Pb6S2Te3Se [Amm2, #38] was studied in TPSS, where its hole effective mass (harmonic mean over directions) equals 0.154 m0.
Within r²SCAN+rVV10, In2SiSTe2 [P3m1, #156] is found to have a DOS within ~0.2 eV of EF of 0.231 states/eV per atom.